Simulation summary

## CrW$_{5}$B$_{8}$ (space group C2)
DFT (PBEsol) results
average distance from Cr to its 7 nearest neighbors: 2.258 Å
average distance from W to its 7 nearest neighbors: 2.323 Å